Simulation summary

| compound | space group | case | method | remark | result | experiment |
|---|---|---|---|---|---|---|
| Mg4ZnSe5 (magnesium zinc selenide) | I-4, No. 82 | (310) face | r²SCAN+rVV10 | - | surface energy 0.72 J/m² | - |
| Th3OsPt2 | Pnma | - | r2SCAN | with spin-orbit coupling | energy above competing phases 36 meV/atom | - |
| FeCaSrO3Cl | P4/nmm, No. 129 | - | r2SCAN | - | calculated band gap 1.93 eV | - |
| FeB-type ZrGe | - | - | r2SCAN | - | density 7.23 g/cm³; energy above competing phases -27 meV/atom; cohesive energy 5.65 eV/atom; states at Fermi level 0.17 per eV per atom | - |
| La3SbO7 | Cmcm | - | r²SCANh | without LO-TO splitting | highest zone-center phonon 743 cm⁻¹ | - |
| Ba-Fe-Al compound BaFe2Al9 | P6/mmm, No. 191 | (11-21) face | r2SCAN | - | work function 3.93 eV | - |
| LaCu3Ru4O12 (lanthanum copper ruthenium oxide) | Im-3, No. 204 | - | r2SCAN | - | volume 10.4 Å³ per atom | - |
| AgCdF3 (silver cadmium fluoride) | R3c, No. 161 | - | r²SCAN+rVV10 | - | bulk modulus 61 GPa | - |
| LiMg2InTe4 (lithium magnesium indium telluride) | I-42m, No. 121 | - | r2SCAN | - | electronic permittivity by r2SCAN 5.65 | - |
| ZnInAsSe | R3m | - | r2SCAN | - | magnetic moment 0.00 μB per atom | - |
| spinel CoCr2O4 | Fd-3m | - | r2SCAN | - | formation energy -2.13 eV per atom | formation enthalpy -342.1 kcal/mol (298 K) |
| Ba4Nb2O9 (barium niobium oxide) | P-3c1, No. 165 | (0001) face | r2SCAN | - | surface energy 0.24 J/m² | - |